{"compound": "SiO₂ film on the Si(001) substrate", "system": "O atom (bonded to 2 Si at 1.60 to 1.62 Å with an angle of 163°; 2.7 Å from the defect's centre; 3.8 Å into the amorphous SiO2 from the interface) at a Si dangling bond (backed by three O) with added CH3 (charge 0; 2.8 Å into the amorphous SiO2 from the interface) in a stack", "method": "hybrid DFT (HSE06)", "remark": "one small model of the interface", "ground-state O partial charge from intrinsic atomic orbitals [e]": -0.92}
{"compound": "theta-Al₂O₃", "system": "F-H pair (F_O–Hᵢ), charge -1, spin 1/2, on the O site with 3 Al at a mean 1.83 Å, about C1 symmetry, nucleus: O with 4 Al at 1.80 to 1.97 Å, 1.8 Å from the atom with the most spin", "method": "hybrid DFT (HSE06)", "remark": "this charge is never the stable one", "p-projected spin magnetization within the atom's PAW sphere [electrons]": 0.027}
{"compound": "chlorinated m-HfO₂(-111) with 2.3 on-top Cl and 6.9 bridge-site Cl per nm²", "system": "recoil ejection of O from the surface, kick 50° from the outward normal at a random open azimuth to the O atom, which has 3 O-Hf bonds to the surface and lies 2.20 Å below the highest atom, 1.31 nm² cell at 0 K, one trajectory after a recoil of 14.02 eV", "method": "r2SCAN molecular dynamics", "remark": "may be off, as the trajectory didn't conserve energy well", "backward pull on the O atom 6.41 fs into the trajectory [eV/Å]": 1.51, "backward pull on the O atom 12.99 fs into the trajectory [eV/Å]": 5.65, "backward pull on the O atom 22.59 fs into the trajectory [eV/Å]": 2.72, "backward pull on the O atom 36 fs into the trajectory [eV/Å]": -0.50, "backward pull on the O atom 49.25 fs into the trajectory [eV/Å]": 0.96, "backward pull on the O atom 69.83 fs into the trajectory [eV/Å]": 1.27}
{"compound": "Si-substituted cubic BN (F-43m) ([Si] = 1.3×10²¹ cm⁻³, 1.56% of N sites)", "system": "periodic array of neutral dopants, at the undoped r2SCAN lattice, site symmetry 3m, no spin-orbit coupling", "method": "DFT (r2SCAN)", "remark": "not checked against measurements; another form is close in energy, and other methods may prefer it", "theoretical centroid of the lowest majority-spin in-gap impurity band above the VBM [eV]": 1.21, "theoretical bottom of the lowest majority-spin impurity band in the gap, above the valence band edge [eV]": 0.96, "theoretical E_top − E_VBM of the lowest majority-spin in-gap impurity band [eV]": 1.50, "occupation of the lowest in-gap majority-spin impurity band [%]": 100, "fraction on Si of the lowest majority-spin impurity band in the gap [%]": 24, "share of the lowest majority-spin impurity band in the gap residing on Si's neighboring atoms [%]": 31}
{"compound": "OH/H-terminated Si(100)-(2×1) (one of each per dimer, all OH on the same side of the dimer row)", "system": "band of the C-C stretch of CH3 bonded to C (mixed with the N-C stretch of CH2 bonded to C and N; the lower in wavenumber of 2 such; one mode per cell) at the reacting site after the step O-H* + Hf(NEtMe)4 → O-Hf(NEtMe)3* + HNEtMe, 1.2 nm² cell", "method": "r2SCAN+rVV10", "remark": "not checked against measurements; the product may have lower forms", "IR intensity per cell with the field normal to the surface [km/mol]": 10}
{"compound": "formation of RhH₂Br(CO)₃ from RhH(CO)₃ and HBr by gas-phase oxidative addition", "method": "transition-state theory with Eckart tunneling on PW6B95-D3(BJ)//ωB97X-D3(BJ)", "remark": "the same calculation in ωB97M-V missed its lab check on rates; may be far slower at low pressure", "log₁₀ of the second-order rate constant (cm³ molecule⁻¹ s⁻¹) in the infinite-pressure limit at 100 °C": -16.6, "log₁₀ of the second-order rate constant (cm³ molecule⁻¹ s⁻¹) in the infinite-pressure limit at 200 °C": -15.9, "log₁₀ of the second-order rate constant (cm³ molecule⁻¹ s⁻¹) in the infinite-pressure limit at 300 °C": -15.4, "log₁₀ of the second-order rate constant (cm³ molecule⁻¹ s⁻¹) in the infinite-pressure limit at 400 °C": -15.0}
{"compound": "a free-standing (101) film of 8 cation layers cut from polar orthorhombic (Pca21) Hf0.5Zr0.5O2", "system": "polar axis c, Hf and Zr in alternate planes, with 3 × (O replaced by NH) on each face per 37 Å² cell", "method": "HSE06 on r2SCAN+rVV10 geometries", "remark": "not checked against measurements; it may have no barrier to the lower form; sensitive to the arrangement of H; only metastable; the k-mesh can miss a band edge", "electron affinity (EA) based on the bulk conduction band edge, on the face with positive polarisation charge [eV]": -0.09, "depth of the bulk conduction band minimum below the vacuum level of the negative polar face [eV]": 1.80}
{"compound": "amorphous In-Zn oxide (In:Zn = 1:1)", "system": "hydroxyl's O at interstitial H (charge +1)", "method": "r2SCAN with half a core hole", "remark": "such values missed their lab check; a learned potential made the glass; some sites aren't minima in HSE06; some sites include a lasting rearrangement of the glass", "displacement of the oxygen K-edge absorption threshold energy from the same atom's defect-free value, maximum over 28 sites [eV]": 2.74, "variability (1 SD) of the O K-edge absorption threshold shift across 28 sites [eV]": 0.36, "avg. O K-edge XAS ΔE_onset (9 sites bonded to 2 In + 1 Zn, ref. same atom without defect) [eV]": 1.91, "O K-edge XANES onset-energy shift relative to the defect-free host at the same atom, averaged over the 8 sites coordinated by 3 In [eV]": 1.97, "avg. O K-edge XAS ΔE_onset (6 sites bonded to 1 In + 2 Zn, ref. same atom without defect) [eV]": 2.16, "O K-edge XANES onset-energy shift relative to the defect-free host at the same atom, averaged over the 4 sites coordinated by 3 Zn [eV]": 2.00}
{"compound": "cation-codoped polar orthorhombic Hf₀.₅Zr₀.₅O₂ containing Sc (12.5% of cation sites) and Mo (6.25% of cation sites)", "system": "stress-free, one quasi-random Hf13Zr13Sc4Mo2O64 cell", "method": "HSE06 on r2SCAN+rVV10 geometries", "remark": "not checked against measurements", "theoretical band-gap energy (counting any defect levels) [eV]": 3.0}
{"compound": "single Re atom on freestanding monolayer 1H-WS₂ with an O_S substitutional defect in the upper face", "method": "RPBE on r2SCAN+rVV10 geometries", "remark": "not checked against measurements; a trap on the path costs more to leave; from below, a trap on the path costs more to leave; assumes that the spin changes freely", "top-to-bottom penetration barrier (Eb) from the as-landed adsorbed state [eV]": 2.67, "energy barrier for penetration through the sheet from below, measured from the landing site [eV]": 2.75}
{"compound": "amorphous In-Zn-O with In:Zn = 1:3", "system": "metal with a share of the trapped electrons at an O vacancy holding one H (charge -1; with two electrons trapped on metals)", "method": "r2SCAN ΔSCF", "remark": "not checked against measurements; a learned potential made the glass; without the cell's charged background, about 0.2 eV higher per unit of positive charge; most sites may ionize in a larger cell; some sites aren't minima in HSE06; some sites include a lasting rearrangement of the glass; most sites are probably less stable than at charge +1", "Zn 2p ⟨ΔEb⟩ over 25 Zn sites (zero at the mean Zn binding energy of the film without defects) [eV]": 0.13, "ΔEB(Zn 2p) relative to the Zn average in the defect-free film (minimum of 25 Zn sites) [eV]": -0.31, "XPS binding-energy shift of Zn 2p from the zinc average in the defect-free film (highest value among 25 sites where the probed atom is Zn) [eV]": 0.51, "ΔEB(Zn 2p) relative to the Zn average in the defect-free film (mean of the 7 sites coordinated to 2 O) [eV]": 0.30, "Zn 2p XPS binding energy shift from the zinc average of the defect-free film, mean of the 3 sites coordinated to 2 O and 1 H [eV]": 0.29, "ΔEB(Zn 2p) relative to the Zn average in the defect-free film (mean of the 14 sites coordinated to 3 O) [eV]": 0.01}
{"compound": "bare Ta(110)", "system": "reaction Cl* + SiH3* → SiH3Cl (ligand's removal by a reducing agent's fragment; following SiH3Cl → SiH3* + Cl*; the grafted Si is bonded to four Ta of the surface), 1.23 nm² cell", "method": "rev-vdW-DF2//r2SCAN+rVV10", "remark": "not checked against measurements", "reaction energy to the separated products [eV]": 3.52}
{"compound": "interstitial H in amorphous In-Al-Zn oxide (In:Al:Zn = 3:1:2)", "system": "mean over samples", "method": "HISS + transition-state theory with r2SCAN prefactors", "remark": "a learned potential made the glass; the activation energy is too high, to judge by measurements on In-Ga-Zn oxides", "activation energy Ea for diffusion of the defect with charge +1 between 100 and 400 °C [eV]": 1.35}
{"compound": "α-cristobalite SiO2(101) with 4.9 single silanols per nm²", "system": "band of the bend of CH bonded to two C and Hf (the 5th highest in wavenumber of 7 such; one mode per cell) at the reacting site after the step O-H* + Hf(MeCp)2Me(OMe) → O-Hf(MeCp)Me(OMe)* + MeCpH, 1.6 nm² cell", "method": "DFT-PBEsol", "remark": "such values missed their lab check in r2SCAN+rVV10; the product may have lower forms", "harmonic wavenumber [cm⁻¹]": 881}
{"compound": "amorphous In-Ga-O with In:Ga = 1:2", "system": "O atom (bonded to 2 In and 1 Ga; 3.84 Å from the defect) at an O vacancy (charge 0; the missing O was bonded to 2 Ga; nearest metals Ga at 1.6 Å, Ga at 1.7 Å, Ga at 2.6 Å, In at 3.3 Å and In at 3.5 Å)", "method": "HSE06 on r2SCAN geometries", "remark": "such values missed their lab check; a learned potential made the glass", "C_Q (e²qQ/h) of ¹⁷O [MHz]": 5.55}
{"compound": "rutile SnO₂", "system": "Ca on the Sn site (Ca_Sn), in its lowest form at each charge", "method": "HSEsol", "remark": "not checked against measurements", "(2−/−) double acceptor level above the valence band [eV]": 1.07, "∂(ε(-1/-2) − E_VBM)/∂P [meV/GPa]": 0, "pressure coefficient of EC − ε(-1/-2) [meV/GPa]": 54}